First-principles data

indium gallium zinc oxide (P2/m), platinum replacing gallium, Ga and Zn ordered in rows, charge +2, spin 1/2, about C1 symmetry, nucleus: O with 1 Pt at 1.85 Å and 2 Zn at 2.10 to 2.13 Å, 1.85 Å from the atom with the most spin / DD-PBE0 on HSE06 geometries / isotropic hyperfine interaction with the oxygen-17 nucleus -16.2 MHz / ¹⁷O anisotropic HFCC A_aniso (A∥ = A_iso + 2A_aniso) -33.9 MHz / CQ(¹⁷O) -12.5 MHz / net spin within the atom's Voronoi cell 0.180 electrons
amorphous Si3N4 with 4.3 NH2 and 4.3 NH per nm², reaction [C5H7O2]* + HfI4 → I* + [C5H7O2]HfI3 at a full inhibitor layer of acetylacetone (enol) (bound by Hacac + NH2* → C5H7O2* + NH3; 3.4 per nm²), less one molecule per cell,, 1.16 nm² cell, gas at 10 Pa / transition-state theory on optB88-vdW//r²SCAN+rVV10 (remark: not checked against measurements; its edge-sharing tetrahedra may be unusually reactive; one patch of a glass that a learned potential made; the slab has a lower form; with estimated vibrations) / Arrhenius activation energy for reaction from the adsorbed state (250 °C) 2.04 eV / log10 k_fwd (k_fwd in s⁻¹, adsorbed reactant) at 250 °C -6.5 / log10 of the backward rate constant (s⁻¹) at 250 °C -4.1 / Ea for desorption of the gaseous product (Arrhenius, 250 °C) 1.04 eV / log10 k_des (k_des in s⁻¹) for the gaseous product at 250 °C 9.6 / log10 γ (γ = reaction probability per collision) at 250 °C -9.1
amorphous In-Zn-O with In:Zn = 1:5, O atom (bonded to 1 In and 3 Zn; 3.27 Å from the defect) at an O vacancy (charge +2; the missing O was bonded to 3 In; nearest metals In at 2.1 Å, In at 2.3 Å, In at 2.9 Å, Zn at 2.9 Å and Zn at 3.1 Å) / HSE06 on r²SCAN geometries (remark: such values missed their lab check; a learned potential made the glass; includes a lasting rearrangement of the glass) / ¹⁷O quadrupolar coupling constant C_Q 1.90 MHz
amorphous form of Ga2O3, pristine, quenched model 2 / HSE06 ΔSCF on r²SCAN geometries (remark: such values missed their lab check; a learned potential made the glass) / shift of the average ΔBE (O 1s − Ga 2p) from its value in crystalline β-Ga2O3 -0.10 eV